the gas-phase dissociative electron attachment e⁻ + AlMeBr → AlMe + Br⁻; B2GP-PLYP-D3(BJ)//ωB97X-D3(BJ) (remark: not checked against measurements); 0 K thermochemical limit for the reaction -0.27 eV